Calculated properties

At the HSE06 hybrid DFT level, TaNbSnTe6 (Cm) (remark: doubtful: it includes the strain energy of another functional's geometry) shows an alloy formation enthalpy from the C2/m parent compounds Ta2SnTe6 and Nb2SnTe6 of -0.678 meV atom⁻¹.